DFT results

GGA-PBEsol predicts that V₃CP (space group Cmcm, no. 63) has an average DOS within approximately ±0.2 eV of the Fermi level of 0.735 states/eV per atom.